According to r2SCAN+rVV10, PdSe2Te2 (space group C2/m, No. 12) has a C46 of 3.4 GPa.